DFT results

Compound & System & Method & Remark & Change in n-type Schottky barrier height (doped − undoped) [eV] \\
\hline
Si(110)/TiSi(010) heterointerface with P atoms occupying Si sites & at a coverage of 0.8 × 10¹⁴ atoms cm⁻² & r²SCAN & an idealized interface; this method failed its lab check & -0.01 \\